Calculated properties

crystal	symmetry	case	functional	computed band gap [eV]
RbO<sub>2</sub>(010)	#15	9.0-Å-thick slab	PBEsol	0.0